Crystal, Case, Theory, Remark, Result
uncovered (110) face of tungsten, "surface W atom (bonded to 10 W, and to Cl of the adsorbate; level with the adsorbate-free surface's top heavy atom; one of 4 alike) beside reacted SiH2Cl2 (split into SiH2 (on W) and 2 × Cl (on W)), coverage 0.88 per nm²", r2SCAN ΔSCF on r2SCAN+rVV10 geometries, "its lab check passed, but had no case like this; other products may be lower", "core-level W 4f7/2 binding energy (from the Fermi level, calibrated to one measured line) 31.28 eV; core-level W 4f7/2 binding-energy shift (relative to the substrate's own line) -0.11 eV; initial-state part of the W 4f7/2 shift (relative to the substrate's own line) 0.05 eV; final-state (screening) part of the W 4f7/2 shift (relative to the substrate's own line) -0.16 eV"
monoclinic HfO2(010) between W(110) electrodes, W atom (bonded to 1 O at 2.04 Å and 10 W at 2.63 to 3.36 Å; in the electrode's outer plane) in a stack, PBEsol ΔSCF on r2SCAN geometries, atoms' shifts narrowly missed their lab check; one small model of the interface, "core-level W 4f7/2 binding energy (from the Fermi level, calibrated to one measured line) 31.26 eV; core-level W 4f binding-energy shift (relative to the mean line inside the electrode) 0.17 eV; initial-state part of the W 4f shift (relative to the mean line inside the electrode) 0.25 eV; final-state (screening) part of the W 4f shift (relative to the mean line inside the electrode) -0.08 eV"